A surface Hf atom (bonded to 5 O, and to O of the adsorbate; 1.6 Å below the adsorbate-free surface's top heavy atom) beside intact adsorbed CF3COOH on hydroxylated (-111) face of monoclinic-phase HfO2 bearing 2.3 terminal and 2.3 bridging OH groups per square nanometer (0.76 nm⁻² coverage) was studied in r²SCAN+rVV10 (remark: at best metastable, as a reacted form is lower; a bond of the surface opens), where its min. Hf-O bond distance equals 2.02 angstrom, its longest Hf–O bond equals 2.13 angstrom and its surface–adsorbate Hf–O bond length equals 2.07 angstrom.